First-principles data

Formula, Symmetry, System, Theory, Remark, Result
amorphous oxide of In and Ga in the atomic ratio 1:5, -, "O atom (bonded to 1 In and 2 Ga at 1.82 to 2.21 Å) (the 3rd highest in coupling of 3 such), sample 6, generated by quenching, no defect introduced", DFT (r2SCAN), such values missed their lab check; a learned potential made the glass, quadrupole coupling C_Q of ¹⁷O 4.28 MHz; field-gradient asymmetry η 0.85
Ta (tantalum metal), "Im-3m, No. 229", "gallium replacing tantalum at the pure edge (1/2)⟨111⟩ dislocation, dislocation with b = 1/2⟨111⟩ lying along ⟨112⟩ in the (110) slip plane, defect–image distance 8.0 Å along the line", DFT-PBEsol, -, distance from Ga to its nearest atom (at the core) 2.58 Å; Löwdin charge of Ga (at the core) -0.76 e; distance of its best site from the core's centre 0.8 Å; excess Voronoi volume of its best site in the clean core -2.7 %
amorphous indium gallium zinc oxide with an atomic ratio of In:Ga:Zn = 2:1:3, -, "O atom (bonded to 1 In and 3 Zn; 3.89 Å from the defect) at an O vacancy (charge 0; the missing O was bonded to 1 In, 1 Ga and 1 Zn; nearest metals Ga at 1.7 Å, Zn at 1.7 Å, In at 2.2 Å, In at 3.0 Å and Zn at 3.3 Å)", LAK on r2SCAN geometries, such values missed their lab check; a learned potential made the glass, quadrupole coupling C_Q of ¹⁷O -2.68 MHz
protonolysis reaction Ni(CH2CHCH2)2(g) + PH3(g) → Ni(CH2CHCH2)(PH2)(g) + CH3CHCH2(g), -, -, ωB97X-D3(BJ), -, reaction entropy at 298 K and 1 bar 56.1 J/(mol K); zero-point contribution to the reaction enthalpy 5.2 kJ/mol
pyridine adsorbed on β-Si3N4(0001) with 6.0 Cl and 6.0 NH per nm², -, "adsorbed as the whole molecule, 0.67 per square nanometre", rev-vdW-DF2//r2SCAN+rVV10, not checked against measurements, adsorption energy (negative if bound) -0.30 eV
TiSi (titanium monosilicide), "Pnma, No. 62", "Ta solute, chemical potentials bounded by the elemental phases or spontaneous vacancy formation, competing compounds not considered", optB86b-vdW on r2SCAN geometries, not checked against measurements, "equilibrium activation energy of diffusion as an interstitial, from its most stable site (Ti-rich) 6.47 eV; equilibrium activation energy of diffusion as an interstitial, from its most stable site (Si-rich) 8.02 eV"
(-111) face of monoclinic-phase HfO2 hydroxylated to 2.3 terminal and 2.3 bridging OH nm⁻² with 2.3 coadsorbed H2O nm⁻², -, "In atom (in C2H6In; bonded to 2 C, and to 2 O of the surface) of the adsorbed product of the step O-H* + InMe3 → O-InMe2* + CH4, coverage = 0.76/nm2", r2SCAN+rVV10, the product may have lower forms, shortest bond length In-C 2.15 Å; longest bond length In-C 2.16 Å; shortest bond length In-O (to the surface) 2.14 Å; longest bond length In-O (to the surface) 2.21 Å; height above the adsorbate-free surface's top heavy atom 1.2 Å
Au (gold), -, "nearest-neighbor Vac_Au–Sn_Au pair, most stable configuration on the diffusion path", DFT (r2SCAN), a rival form or path lies close; the same calculation in PBEsol missed its lab check, lowest principal value of the elastic dipole (positive if it expands the crystal) -3.3 eV; middle principal value of the elastic dipole (positive if it expands the crystal) -2.8 eV; highest principal value of the elastic dipole (positive if it expands the crystal) -2.7 eV
an O vacancy near the interface of SiO2 on Si(001) (model 3), -, "0.9 Å into the Si from interface 1, total charge 0, reaction: Si-Si + H2O → Si-OH + H-Si", RPBE, one path at one site in one model; the bonds that change differ from those named; the reactants have a lower arrangement; not checked against measurements, energy of the initial state relative to the neutral site alone and H2O in the gas 0.59 eV
"germanium (111) surface, fully hydrogen-terminated with one H per top Ge atom, after adsorbing 3.2 HCl per nm²", -, simulation cell with a 1.25 nm² cross-section parallel to the surface, r2SCAN+rVV10, "a rebuilt layer, which a real surface needn't reach", mean Bader charge before the modification (lifted surface Ge bonded to 1 Cl and 1 H of the added atoms) 0.31 e; mean Bader charge after the modification (lifted surface Ge bonded to 1 Cl and 1 H of the added atoms) 1.13 e; mean length of the intact back bonds to Ge before the modification (lifted surface Ge bonded to 1 Cl and 1 H of the added atoms) 2.438 Å; mean length of the intact back bonds to Ge after the modification (lifted surface Ge bonded to 1 Cl and 1 H of the added atoms) 2.421 Å
reaction NiCp2(g) + 20 H2O(g) → Ni(s) + 10 CO2(g) + 25 H2(g), -, -, CCSD(T) with measured sublimation enthalpies, -, reaction enthalpy at 298 K 7.02 eV
ZnO (zinc(II) oxide), -, "Rh_Zn center, charge +1, spin 1, about C3v symmetry, nucleus: Zn with 4 O at 1.96 to 1.97 Å, 3.34 Å from the atom with the most spin, mean of 6 alike", hybrid DFT (HSE06), the isotropic part lacks core polarization, principal ⁶⁷Zn hyperfine value (smallest in size) 0.13 MHz; principal ⁶⁷Zn hyperfine value (middle in size) 0.94 MHz; principal ⁶⁷Zn hyperfine value (largest in size) 1.69 MHz
Ni2Al3, "P-3m1, No. 164", "Na diffusion via vacancies, substitutional on the Ni site, paired with V_Ni", optB86b-vdW on r2SCAN geometries, not checked against measurements; an upper bound; activation energies built on it missed their lab check, migration barrier (within the (001) plane) 2.38 eV; upper bound on the migration barrier (in all three dimensions) 3.15 eV; top of the highest hop in which the guest moves (above the lowest guest-vacancy pair) 1.67 eV
(10-13)[1-210] symmetric tilt boundary in hexagonal close-packed Ru, -, "tension normal to the boundary at 0 K, lateral lattice fixed, 44-site bicrystal, minimum width 2.7 Å, boundary spacing 13 Å, 450 eV cutoff", DFT-PBEsol, not checked against measurements; usually a few % past an instability, ideal tensile strength (the highest normal stress) 40.2 GPa
hafnon (hafnium orthosilicate), -, "nearest-neighbor Si_Hf–Al_Si pair, minimum-energy configuration at every charge state", DD-r2SCAN, not checked against measurements, "relaxation volume (charge -2, Fermi level at the valence band top) 8.5 Å³; relaxation volume (charge -2, Fermi level at the conduction band bottom) 0.7 Å³"
bare Ti(0001) surface, -, "C atom (in C4H10NSi; bonded to 2 H and Si, and to 3 Ti of the surface) of reacted SiMe2(NMe2)2 (split into C4H10NSi (on Ti), 2 × H (on Ti) and C2H6N (on Ti)), coverage = 0.84/nm2", r2SCAN+rVV10, other products may be lower, shortest bond length C-H 1.09 Å; longest bond length C-H 1.12 Å; bond length C-Si 1.91 Å; shortest bond length C-Ti (to the surface) 2.27 Å; longest bond length C-Ti (to the surface) 2.57 Å; height above the adsorbate-free surface's top heavy atom 1.8 Å
"Si(100)-(2×1), with one Cl on each dimer atom", -, "N atom (in C6H18AlN3; bonded to 2 C and Al; one of 2 alike) of reacted Al(NMe2)3 (turned into C6H18AlClN3 (with Cl from the slab, on Si)), coverage 0.85 per nm²", HSE06 ΔSCF on r2SCAN+rVV10 geometries, not checked against measurements; other products may be lower, core-level N 1s binding-energy shift (relative to N bonded to 2 C and Al in gaseous Al(NMe2)3) -1.22 eV
a P vacancy near the interface of pseudomorphic In0.5Ga0.5As on InP(001), -, "2.3 Å into the InP from interface 1, at a site bonded to 4 In", DFT (r2SCAN), one site in one model; one charge is only metastable; the same calculation in HSE06 missed its lab check, transition level above valence band of In0.5Ga0.5As (+3/+2) -0.28 eV; transition level above valence band of In0.5Ga0.5As (+3/+1) -0.49 eV; transition level above valence band of In0.5Ga0.5As (+2/+1) -0.70 eV; transition level above valence band of In0.5Ga0.5As (+1/0) 0.39 eV; transition level above valence band of In0.5Ga0.5As (+1/-1) 0.34 eV; transition level above valence band of In0.5Ga0.5As (0/-1) 0.28 eV
cubic Sc2O3, Ia-3, "Mg on Sc's site next to a vacancy of O, charge -1, on the Sc site with 6 O at 2.12 Å, atom: Mg with 5 O at 2.08 to 2.13 Å, part of the defect", r2SCAN ΔSCF, "such values missed their lab check, which had only other elements; the frozen core may make Mg's shifts 10 to 20% too large", core-level Mg 2p binding-energy shift (relative to Mg on Sc's site at charge -1) -0.35 eV; initial-state part of the Mg 2p shift (relative to Mg on Sc's site at charge -1) 0.04 eV; final-state (screening) part of the Mg 2p shift (relative to Mg on Sc's site at charge -1) -0.39 eV
sapphire (aluminum oxide), -, "nearest-neighbor Vac_O–Ga_Al pair, total magnetization (μB): 1 for q = -1, 0 for q = -2", DFT (r2SCAN), a lower electronic state was found; such values missed their lab check, "relaxation energy (charge -1, from the geometry of charge -2) 1.49 eV; Huang Rhys factor (charge -1, from the geometry of charge -2) 43; effective phonon energy (charge -1, along the -1/-2 configuration coordinate) 28 meV; relaxation energy (charge -2, from the geometry of charge -1) 1.43 eV; Huang Rhys factor (charge -2, from the geometry of charge -1) 39; effective phonon energy (charge -2, along the -1/-2 configuration coordinate) 29 meV"
As dangling bond (backed by two Ga) with added NH2 near the interface of Al2O3 on As-terminated GaAs(001), -, "depth 0.7 Å in the GaAs, upper As-terminated (001) face against Al2O3, interface 1", hybrid DFT (HSE06), one site in one model; the passivant also bonds to other atoms, net spin moment (charge state 0) 0.00 μB
cubic boron nitride, -, "Mn_B center, charge +2, spin 1, about Td symmetry, nucleus: N with 3 B at 1.58 Å and 1 Mn at 1.73 Å, 1.73 Å from the atom with the most spin, mean of 4 alike", r2SCAN on HSE06 geometries, -, quadrupole coupling eQVzz/h of ¹⁴N 0.95 MHz; net spin on the atom (in its Voronoi cell) -0.022 electrons
NO* dissociation to N* and O* on the Rh(100) surface, -, -, rev-vdW-DF2, this method missed its lab check, activation barrier from the adsorbed reactant 0.48 eV
the aqueous reaction CH3C(O)OOH + SiH2F(SiH3) → CH3COOH + SiHF(OH)(SiH3), -, "undissociated molecules at 1 mol/L in pure water, no explicit solvent", DLPNO-CCSD(T)/CBS//B3LYP-D4 plus ωB97M-V/SMD solvation, checked against only a few measurements, Gibbs energy of reaction at 25 °C -450.4 kJ/mol
amorphous oxide of Ga and Zn in the atomic ratio 5:1, -, "O atom (bonded to 2 Ga and 1 Zn; 3.22 Å from the defect) at interstitial H (charge -1; as a hydroxyl; nearest metals Ga at 2.5 Å, Ga at 2.8 Å, Ga at 2.8 Å, Ga at 2.8 Å and Zn at 3.2 Å)", HSE06 on r2SCAN geometries, such values missed their lab check; a learned potential made the glass; metals trap two of the electrons, quadrupole coupling C_Q of ¹⁷O 4.54 MHz
low-density a-InGaZnO4 (ρ = 4.75 g/cm³), -, "O atom (bonded to 1 In and 3 Zn; 3.64 Å from the defect) at interstitial H (charge +1; as a hydroxyl; nearest metals Ga at 2.4 Å, Zn at 2.6 Å, In at 2.7 Å, Ga at 3.2 Å and Zn at 3.3 Å)", HSE06 on r2SCAN geometries, such values missed their lab check; a learned potential made the glass; includes a lasting rearrangement of the glass, quadrupole coupling C_Q of ¹⁷O -3.06 MHz
amorphous indium gallium zinc oxide with an atomic ratio of In:Ga:Zn = 2:3:1, -, "O atom (neighbours Ga at 1.92 Å (which has 5 O), Ga at 1.94 Å (5 O), Zn at 2.03 Å (4 O), In at 2.43 Å (6 O)), defect-free, melt-quenched sample 1, broadened by 1 eV, energy scale aligned to the experimental peak of ZnO", LAK with a full core hole on r2SCAN geometries, not checked against measurements; a learned potential made the glass, peak cross-section of the O K-edge absorption (1st of 4 peaks) 1.18 Mb; peak cross-section of the O K-edge absorption (2nd of 4 peaks) 0.57 Mb; peak cross-section of the O K-edge absorption (3rd of 4 peaks) 0.60 Mb; peak cross-section of the O K-edge absorption (4th of 4 peaks) 0.49 Mb
C (carbon), "Fd-3m, No. 227", "Ti_C center, charge +1, spin 1/2, about C1 symmetry, nucleus: Ti with 12 C at 1.81 to 2.61 Å, part of the defect and with the most spin", DD-PBE0 on HSE06 geometries, "transition-metal guests' couplings missed their lab check; much of the isotropic part may be the PAW potential's error; the orbital term is left out, and may be large", isotropic ⁴⁷Ti hyperfine coupling a 3.03 MHz
the reaction SiHCl3* → SiHCl2* + Cl* on Si-terminated NbSi2(10-12) precovered with 11.7 F per nm², -, 1.53 nm² cell, harmonic transition-state theory on RPBE//rev-vdW-DF2, "the surface itself rearranges; the layer rearranges into a lower form than its reference; the layer has a lower arrangement that the search missed; the barrier may be too high, as the path starts above the reactants' lowest state; counts from the reactant's rearranged layer; the top may be too high, as its layer is in a higher form than the reactant's; may include a further rebuilding of the surface; the reactant is unbound in this method, so this means little", log10 of the forward rate constant in s⁻¹ (200 °C) -9.4; log10 of the forward rate constant in s⁻¹ (300 °C) -5.7; log10 of the forward rate constant in s⁻¹ (400 °C) -3.1
rearranged bare C54-TiSi2(001) carrying 3.8 adsorbed I per nm², -, simulation cell with a 1.57 nm² cross-section parallel to the surface, rev-vdW-DF2//r2SCAN+rVV10, "a rebuilt layer, which a real surface needn't reach; r2SCAN+rVV10's magnetism here may be an artefact", work function 5.07 eV; change in work function from the unmodified surface 0.48 eV
"Mo3Si(110) surface reaction SiH3Cl* → SiH3* + Cl* (Si-terminated slab, 8.9 at./nm² of preadsorbed Si)", -, 1.35 nm² of surface per periodic cell, rev-vdW-DF2, -, Si-Cl distance in the transition state (breaking bond) 2.25 Å; magnitude of the transition state's imaginary frequency (rigid slab) 120 cm-1; net Bader charge on the adsorbate in the transition state -0.10 e; zero-point correction to the forward barrier -0.01 eV
CdTe (cadmium telluride), -, "Vac_Te center, total magnetization (μB): 1 for q = +1, 0 for q = 0", HSE06 + one-dimensional multiphonon theory, "one charge is never the lowest (negative U); one vibration describes it poorly; such values missed their lab check badly, and real capture can be far faster", direct multiphonon capture cross-section at 150 K (electron capture at charge +1) 1.3e-13 cm²; direct multiphonon capture cross-section at 300 K (hole capture at charge 0) 1.9e-14 cm²; direct multiphonon capture cross-section at 150 K (hole capture at charge 0) 3.7e-14 cm²; direct multiphonon capture cross-section at 450 K (hole capture at charge 0) 1.3e-14 cm²; direct multiphonon capture coefficient at 300 K (hole capture at charge 0) 2.6e-07 cm³/s; activation energy of the capture cross-section near 300 K (hole capture at charge 0) -0.02 eV